Calculated properties

crystal & symmetry & system & theory & remark & result \\
\hline
ZrSiGe$_2$ & #156 & - & rev-vdW-DF2 & - & density of states within about 0.2 eV of the Fermi energy 0.452 states/eV per atom; ⟨v$_F$⟩ 2.085 10⁵ m/s \\
BaLaCo2O6 & P4/mmm & spins ferromagnetic & PBEsol & doubtful & largest on-site spin moment 1.694 Bohr magnetons \\